Simulation summary

Task: estimate the WC result for orthorhombic MnCu3O4 [No. 69] (remark: doubtful: it includes the strain energy of another functional's geometry).
Answer: mixing energy relative to CuO and MnO in the P42/mmc structure -69.48 meV/atom